First-principles data

HSE06 + transition-state theory with a kT/h prefactor run on SiO2 on Si(001) (model 3), Si dangling bond (backed by three Si, a centre of the Pb family) near the interface, 0.9 Å into the Si from interface 1, total charge 0, reaction: Si-H + H′2 → Si-H′ + HH′ (remark: one path at one site in one model; this method missed its lab check) finished: lg(kf/s⁻¹), ZPE-corrected, at 125 °C = -19.3, lg(kf/s⁻¹), ZPE-corrected, at 400 °C = -5.9, log10(k_reverse [s⁻¹]) at 125 °C, incl. ZPE = -17.6, log10(k_reverse [s⁻¹]) at 400 °C, incl. ZPE = -4.9
RPBE + transition-state theory with a kT/h prefactor run on interfacial Ge dangling bond (Si₂Ge back-bonds) at SiO₂ on unstrained Si₀.₅Ge₀.₅(001), 0.5 Å into the Si0.5Ge0.5 from interface 2, total charge 0, reaction: Ge• + HCl → Ge-Cl + H (remark: one path at one site in one model; a route with other bond changes is lower; the released atom ends up bonded, not free; not checked against measurements) finished: lg(kf/s⁻¹), ZPE-corrected, at 125 °C = 10.0, lg(kf/s⁻¹), ZPE-corrected, at 400 °C = 11.4, log10(k_reverse [s⁻¹]) at 125 °C, incl. ZPE = 1.0, log10(k_reverse [s⁻¹]) at 400 °C, incl. ZPE = 6.1
HSE06 + transition-state theory with a kT/h prefactor run on GeO₂/Ge(001) interface with a nearby oxygen vacancy, 5.1 Å into the amorphous GeO2 from interface 2, total charge +1, reaction: among the atoms of Ge-H-Ge, a step that breaks Ge-H and forms O-H (remark: one path at one site in one model; a more direct path may be much lower; not checked against measurements) finished: lg(kf/s⁻¹), ZPE-corrected, at 125 °C = -18.6, lg(kf/s⁻¹), ZPE-corrected, at 400 °C = -5.5, log10(k_reverse [s⁻¹]) at 125 °C, incl. ZPE = -14.7, log10(k_reverse [s⁻¹]) at 400 °C, incl. ZPE = -3.2
HSE06 + transition-state theory with a kT/h prefactor run on an N dangling bond (backed by two Al and one Ga) near the interface of Si3N4 on the polar faces of Al0.25Ga0.75N, 0.8 Å into the Al0.25Ga0.75N from interface 2, the N face, (000-1), of Al0.25Ga0.75N against Si3N4, total charge 0, reaction: N-H → bare N + H on a nearby anion (remark: one path at one site in one model; not checked against measurements) finished: lg(kf/s⁻¹), ZPE-corrected, at 125 °C = 3.7, lg(kf/s⁻¹), ZPE-corrected, at 400 °C = 7.7, log10(k_reverse [s⁻¹]) at 125 °C, incl. ZPE = 4.6, log10(k_reverse [s⁻¹]) at 400 °C, incl. ZPE = 8.2
RPBE + transition-state theory with a kT/h prefactor run on a Ge dangling bond (backed by three Ge) near the interface of HfO2 on Ge(001), 0.6 Å into the Ge from interface 1, the upper (001) face of Ge against HfO2, total charge 0, reaction: Ge-H → bare Ge + H in a nearby bond (remark: one path at one site in one model; a route with other bond changes is lower; not checked against measurements) finished: lg(kf/s⁻¹), ZPE-corrected, at 125 °C = -5.0, lg(kf/s⁻¹), ZPE-corrected, at 400 °C = 2.6, log10(k_reverse [s⁻¹]) at 125 °C, incl. ZPE = 6.4, log10(k_reverse [s⁻¹]) at 400 °C, incl. ZPE = 9.3
HSE06 + transition-state theory with a kT/h prefactor run on oxygen vacancy (V_O) in the vicinity of the β-Ga₂O₃(-201)/amorphous Al₂O₃ interface, 6.0 Å into the β-Ga2O3 from interface 1, total charge +2, reaction: H in the O vacancy + H on a nearby anion → the vacancy + H2 (remark: one path at one site in one model; not checked against measurements) finished: lg(kf/s⁻¹), ZPE-corrected, at 125 °C = -0.2, lg(kf/s⁻¹), ZPE-corrected, at 400 °C = 5.4, log10(k_reverse [s⁻¹]) at 125 °C, incl. ZPE = 6.1, log10(k_reverse [s⁻¹]) at 400 °C, incl. ZPE = 9.1
HISS + transition-state theory with a kT/h prefactor run on V_O near the interface of amorphous SiO₂ deposited on monolayer MoS₂, 4.5 Å into the amorphous SiO2 from interface 1, total charge 0, reaction: Si-Si + H2 → Si-H + H-Si (remark: one path at one site in one model; may include a change elsewhere in the stack; not checked against measurements) finished: lg(kf/s⁻¹), ZPE-corrected, at 125 °C = -24.3, lg(kf/s⁻¹), ZPE-corrected, at 400 °C = -8.9, log10(k_reverse [s⁻¹]) at 125 °C, incl. ZPE = -25.2, log10(k_reverse [s⁻¹]) at 400 °C, incl. ZPE = -9.4
r2SCAN + transition-state theory with a kT/h prefactor run on threefold-coordinated Si atom (Si_2O≡Si•) near the interface of La-doped HfO₂/SiO₂ on Si(001), 0.5 Å into the Si from interface 1, the upper (001) face of Si against SiO2, total charge 0, reaction: Si-H → bare Si + H in a nearby bond (remark: one path at one site in one model; the same calculation in HSE06 missed its lab check) finished: lg(kf/s⁻¹), ZPE-corrected, at 125 °C = -22.6, lg(kf/s⁻¹), ZPE-corrected, at 400 °C = -7.8, log10(k_reverse [s⁻¹]) at 125 °C, incl. ZPE = 5.6, log10(k_reverse [s⁻¹]) at 400 °C, incl. ZPE = 8.8
r2SCAN + transition-state theory with a kT/h prefactor run on a Ga dangling bond (backed by three As) near the interface of HfO2 on GaAs(110), 1.0 Å into the GaAs from interface 1, the upper (110) face of GaAs against HfO2, total charge +1, reaction: Ga-H + H on an anion → bare Ga + H2 (remark: one path at one site in one model; the reactants have a lower arrangement; not checked against measurements) finished: lg(kf/s⁻¹), ZPE-corrected, at 125 °C = 9.2, lg(kf/s⁻¹), ZPE-corrected, at 400 °C = 10.9
HISS + transition-state theory with a kT/h prefactor run on a regular As-As bond near the interface of Al2O3 on As-terminated GaAs(001), 1.5 Å into the GaAs from interface 2, the lower As-terminated (001) face of GaAs against Al2O3, total charge +1, reaction: among the atoms of As-H-As, a step that breaks As-H, As-As and O-Al and forms As-As, As-Al and O-H (remark: one path at one site in one model; a more direct path may be much lower; an end point may not be fully relaxed; more than one step, with one saddle converged; not checked against measurements) finished: lg(kf/s⁻¹), ZPE-corrected, at 125 °C = -21.4, lg(kf/s⁻¹), ZPE-corrected, at 400 °C = -7.1
HSE06 + transition-state theory with a kT/h prefactor run on Al₂O₃/Si(001) interface with a nearby oxygen vacancy, 2.8 Å into the amorphous Al2O3 from interface 1, the upper (001) face of Si against Al2O3, total charge 0, reaction: the O vacancy + H2 → 2 H on its cations (remark: one path at one site in one model; not checked against measurements) finished: lg(kf/s⁻¹), ZPE-corrected, at 125 °C = 3.5, lg(kf/s⁻¹), ZPE-corrected, at 400 °C = 7.6, log10(k_reverse [s⁻¹]) at 125 °C, incl. ZPE = -9.9, log10(k_reverse [s⁻¹]) at 400 °C, incl. ZPE = -0.3
HISS + transition-state theory with a kT/h prefactor run on a Ge dangling bond (backed by two Si and one Ge) near the interface of SiO2 on relaxed Si0.25Ge0.75(001), 0.9 Å into the Si0.25Ge0.75 from interface 1, total charge 0, reaction: Ge• + H2O → Ge-OH + H (remark: one path at one site in one model; the released atom ends up bonded, not free; not checked against measurements) finished: lg(kf/s⁻¹), ZPE-corrected, at 125 °C = -0.5, lg(kf/s⁻¹), ZPE-corrected, at 400 °C = 5.2
HSE06 + transition-state theory with a kT/h prefactor run on O-vacancy defect near the interface of an amorphous La₂O₃ film on amorphous SiO₂, 5.9 Å into the amorphous SiO2 from interface 1, total charge 0, reaction: Si-Si + H2 → Si-H + H-Si (remark: one path at one site in one model; not checked against measurements) finished: lg(kf/s⁻¹), ZPE-corrected, at 125 °C = -13.1, lg(kf/s⁻¹), ZPE-corrected, at 400 °C = -2.2, log10(k_reverse [s⁻¹]) at 125 °C, incl. ZPE = -18.5, log10(k_reverse [s⁻¹]) at 400 °C, incl. ZPE = -5.5
r2SCAN+rVV10 + transition-state theory with a kT/h prefactor run on dangling bond on a Ga atom back-bonded to two Sb and one O, near the interface between Al₂O₃ and GaSb(001) terminated by Ga, 0.2 Å into the GaSb from interface 1, the upper cation-terminated (001) face of GaSb against Al2O3, total charge 0, reaction: Ga• + H2O → Ga-OH + H (remark: one path at one site in one model; more than one step, with one saddle converged; the released atom ends up bonded, not free; the reactants have a lower arrangement; not checked against measurements) finished: lg(kf/s⁻¹), ZPE-corrected, at 125 °C = 9.6, lg(kf/s⁻¹), ZPE-corrected, at 400 °C = 11.2
RPBE + transition-state theory with a kT/h prefactor run on V_O near the interfaces of SiO₂ on the two polar faces of 4H-SiC, 5.6 Å into the amorphous SiO2 from interface 2, the C face, (000-1), of 4H-SiC against SiO2, total charge 0, reaction: Si-Si + H2 → Si-H + H-Si (remark: one path at one site in one model; not checked against measurements) finished: lg(kf/s⁻¹), ZPE-corrected, at 125 °C = -21.4, lg(kf/s⁻¹), ZPE-corrected, at 400 °C = -7.1, log10(k_reverse [s⁻¹]) at 125 °C, incl. ZPE = -19.5, log10(k_reverse [s⁻¹]) at 400 °C, incl. ZPE = -6.0
r2SCAN+rVV10 + transition-state theory with a kT/h prefactor run on trivalent germanium center back-bonded to three silicon atoms near the SiO₂/Si₀.₇₅Ge₀.₂₅(001) interface (relaxed Si₀.₇₅Ge₀.₂₅), 0.5 Å into the Si0.75Ge0.25 from interface 2, total charge 0, reaction: Ge• + HF → Ge-F + H (remark: one path at one site in one model; the released atom ends up bonded, not free; not checked against measurements) finished: lg(kf/s⁻¹), ZPE-corrected, at 125 °C = -1.4, lg(kf/s⁻¹), ZPE-corrected, at 400 °C = 4.7
HSE06 + transition-state theory with a kT/h prefactor run on regular bond between Ga and O near the interface of amorphous SiO₂ on β-phase Ga₂O₃(-201), 0.0 Å into the β-Ga2O3 from interface 1, total charge 0, reaction: Ga-O + H2O → Ga-OH + H-O (remark: one path at one site in one model; the bonds that change differ from those named; not checked against measurements) finished: lg(kf/s⁻¹), ZPE-corrected, at 125 °C = 8.8, lg(kf/s⁻¹), ZPE-corrected, at 400 °C = 10.7, log10(k_reverse [s⁻¹]) at 125 °C, incl. ZPE = 2.7, log10(k_reverse [s⁻¹]) at 400 °C, incl. ZPE = 7.1
r2SCAN+rVV10 + transition-state theory with a kT/h prefactor run on an O vacancy near the interface of orthorhombic HfO2(100) on amorphous SiO2, 1.9 Å into the amorphous SiO2 from interface 1, total charge 0, reaction: Si-Si + H2 → Si-H + H-Si (remark: one path at one site in one model; may include a change elsewhere in the stack; not checked against measurements) finished: lg(kf/s⁻¹), ZPE-corrected, at 125 °C = -17.5, lg(kf/s⁻¹), ZPE-corrected, at 400 °C = -4.9
HISS + transition-state theory with a kT/h prefactor run on O vacancy close to the interface of a HfO₂/SiO₂ gate stack on Si₀.₇₅Ge₀.₂₅(001) biaxially strained to match Si, 0.3 Å into the Si0.75Ge0.25 from interface 1, the upper (001) face of Si0.75Ge0.25 against SiO2, total charge 0, reaction: Si-Si + NH3 → Si-NH2 + H-Si (remark: one path at one site in one model; the molecule starts bonded to another atom; not checked against measurements) finished: lg(kf/s⁻¹), ZPE-corrected, at 125 °C = -35.6, lg(kf/s⁻¹), ZPE-corrected, at 400 °C = -15.6
RPBE + transition-state theory with a kT/h prefactor run on ordinary Hf-O bond near the o-phase Hf₀.₅Zr₀.₅O₂(100)/a-Al₂O₃ interface, 0.0 Å into the amorphous Al2O3 from interface 1, total charge 0, reaction: among the atoms of Hf-O + H2, a step that breaks Hf-O and H-H and forms Zr-H, Al-H and O-H (remark: one path at one site in one model; a more direct path may be much lower; more than one step, with one saddle converged; not checked against measurements) finished: lg(kf/s⁻¹), ZPE-corrected, at 125 °C = -13.2, lg(kf/s⁻¹), ZPE-corrected, at 400 °C = -2.3, log10(k_reverse [s⁻¹]) at 125 °C, incl. ZPE = -2.1, log10(k_reverse [s⁻¹]) at 400 °C, incl. ZPE = 4.3
LC-ωPBE + transition-state theory with a kT/h prefactor run on gallium dangling bond back-bonded to three nitrogen atoms near the interface of SiO₂ on polar Al₀.₂₅Ga₀.₇₅N faces, 0.6 Å into the Al0.25Ga0.75N from interface 1, the metal face, (0001), of Al0.25Ga0.75N against SiO2, total charge 0, reaction: among the atoms of Ga• + H2S, a step that breaks Ga-O and S-H and forms Al-S, Ga-O and O-H (remark: one path at one site in one model; a more direct path may be much lower; more than one step, with one saddle converged; not checked against measurements) finished: lg(kf/s⁻¹), ZPE-corrected, at 125 °C = -2.6, lg(kf/s⁻¹), ZPE-corrected, at 400 °C = 3.9, log10(k_reverse [s⁻¹]) at 125 °C, incl. ZPE = -2.5, log10(k_reverse [s⁻¹]) at 400 °C, incl. ZPE = 4.0
HISS + transition-state theory with a kT/h prefactor run on non-defective Si-O bond near the SiO₂-on-GaN interface (polar faces), 1.4 Å into the amorphous SiO2 from interface 2, the N face, (000-1), of GaN against SiO2, total charge 0, reaction: Si-O + H2 → Si-H + H-O (remark: one path at one site in one model; the bonds that change differ from those named; may include a change elsewhere in the stack; not checked against measurements) finished: lg(kf/s⁻¹), ZPE-corrected, at 125 °C = -29.4, lg(kf/s⁻¹), ZPE-corrected, at 400 °C = -11.9, log10(k_reverse [s⁻¹]) at 125 °C, incl. ZPE = -6.1, log10(k_reverse [s⁻¹]) at 400 °C, incl. ZPE = 1.9
RPBE + transition-state theory with a kT/h prefactor run on a Si dangling bond (backed by three C) near the interface of Al2O3 on 4H-SiC(0001), 0.9 Å into the 4H-SiC from interface 1, the Si face, (0001), of 4H-SiC against Al2O3, total charge 0, reaction: Si-H + H′2 → Si-H′ + HH′ (remark: one path at one site in one model; the same calculation in HSE06 missed its lab check) finished: lg(kf/s⁻¹), ZPE-corrected, at 125 °C = -7.7, lg(kf/s⁻¹), ZPE-corrected, at 400 °C = 1.0, log10(k_reverse [s⁻¹]) at 125 °C, incl. ZPE = -7.4, log10(k_reverse [s⁻¹]) at 400 °C, incl. ZPE = 1.1
HSE06 + transition-state theory with a kT/h prefactor run on regular Si-Ge bond near the interface of SiO2 on Ge(001), 0.2 Å into the amorphous SiO2 from interface 2, total charge +1, reaction: Si-H-Ge → Si-Ge + H on a nearby anion (remark: one path at one site in one model; an end point may not be fully relaxed; more than one step, with one saddle converged; not checked against measurements) finished: lg(kf/s⁻¹), ZPE-corrected, at 125 °C = -0.9, lg(kf/s⁻¹), ZPE-corrected, at 400 °C = 5.0